{"formula": "Y4N", "sg": "C2/c", "xc": "vdW-DF-cx", "remark": "doubtful: it includes the strain energy of another functional's geometry", "ΔHf [eV/atom]": -0.60}
{"formula": "SrNiSnGe2", "sg": "I4mm", "xc": "GGA-PBEsol", "mean density of states in a window of roughly ±0.4 eV centred on EF [states/eV per atom]": 0.359}